{"formula": "In2GaAl2N5", "sg": "R3m", "xc": "PBEsol", "volume per atom [Å³/atom]": 12.6}
{"formula": "NbTi3Si4", "sg": "Pmmm", "xc": "PBE", "remark": "doubtful: it includes the strain energy of another functional's geometry", "heat of formation [eV/atom]": -0.49}
{"formula": "SiGe3N4O2", "sg": "P1", "case": "+0.8% uniaxial strain along [010]", "xc": "PBE", "unit-cell parameter a [Å]": 5.100, "unit-cell edge length b [Å]": 5.519, "cell length c [Å]": 5.473, "density [g/cc]": 4.032, "average nearest-neighbor distance [Å]": 1.747, "minimum first-shell coordination distance d_min of Si [Å]": 1.642}
{"formula": "aluminum antimonide", "sg": "#63", "xc": "r²SCAN+D3(BJ)", "N(E) within ~0.2 eV of EF [states/eV per atom]": 0.379, "Fermi velocity averaged over the Fermi surface [10⁵ m/s]": 7.577}
{"formula": "ordered Mg0.5Zn0.5O", "sg": "#8", "case": "biaxial ε∥ = -1.5%, (001) plane", "xc": "PBEsol", "conduction-band effective mass [m_e]": 0.26}
{"formula": "ordered CdTe0.75Se0.25", "sg": "#215", "case": "biaxial ε∥ = -3%, (111) plane", "xc": "PET-OMAD-S (machine-learned potential)", "softest optical mode frequency at q = 0 (negative if unstable) [cm⁻¹]": 27.46}
{"formula": "ordered Sn0.75Si0.25O2", "sg": "#65", "case": "uniaxial [001] strain of +3%", "xc": "rigid-ion Morse (force field)", "volume per atom [Å³/atom]": 11.1}
{"formula": "ZrAg2BaTe4", "sg": "#35", "case": "uniaxial [100] strain of +2%", "xc": "PBE", "softest optical mode frequency at q = 0 (negative if unstable) [cm⁻¹]": 25.67}
{"formula": "Nb2SrBaO6", "sg": "#225", "xc": "PBEsol", "N(E) within ~0.2 eV of EF [states/eV per atom]": 0.250}
{"formula": "Al4YBN6", "sg": "#156", "xc": "PBEsol", "volume per atom [Å³/atom]": 10.8}
{"formula": "SnCSi", "sg": "#8", "xc": "PET-OMAD-S (machine-learned potential)", "softest optical mode frequency at q = 0 (negative if unstable) [cm⁻¹]": 79.03}
{"formula": "VPBr", "sg": "#187", "xc": "LDA", "remark": "without LO-TO splitting", "maximum zone-center phonon frequency (no LO-TO splitting) [cm⁻¹]": 316}
{"formula": "Pt5Rh3", "sg": "I4/mmm", "case": "+1% biaxial strain in the (001) plane", "xc": "PBEsol", "volume per atom [Å³/atom]": 14.6}
{"formula": "TaZr2WSi4", "sg": "#47", "xc": "r2SCAN", "N(E) within ~0.2 eV of EF [states/eV per atom]": 0.522}
{"formula": "Mo2ReS3Se3", "case": "sheet, +1% biaxial strain in its plane", "xc": "PW91", "remark": "doubtful", "WF [eV]": 4.11}
{"formula": "Ge3Sn", "sg": "P-4m2", "xc": "PBE", "bulk modulus [GPa]": 52}